DFT results

Q: What does r2SCAN give for Ba3Y2P4 (space group R-3, #148)?
A: The ΔH_f is -1.37 eV atom⁻¹.

Task: estimate the r2SCAN+rVV10 result for Nb3SbS6 (space group R3m, #160).
Answer: ΔH_f -1.13 eV atom⁻¹

Q: What does r2SCAN give for MgGeO3 (space group C2/m, #12)?
A: The ΔH_f is -2.24 eV atom⁻¹.
When MgGeO3 (phase not stated) is measured, the formation enthalpy is -1208.3 kJ/mol, or -2.5046 eV/atom (298 K).

Task: estimate the r2SCAN result for Th3Se2S (space group Immm).
Answer: ΔH_f -1.82 eV atom⁻¹

Q: What does r2SCAN+U give for Ti3V10O16 (space group Pm-3n, #223)?
A: The ΔH_f is -2.47 eV atom⁻¹.

Task: estimate the r2SCAN result for NaRh2NbO6 (space group R-3, #148) (spin polarization neglected).
Answer: ΔH_f -1.79 eV atom⁻¹

Q: What does r2SCAN+rVV10 give for TiSiOF6 (space group P-1)?
A: The ΔH_f is -3.48 eV atom⁻¹.

Q: What does r2SCAN+rVV10 give for SnMoSe5 (space group P1, #1)?
A: The ΔH_f is -0.48 eV atom⁻¹.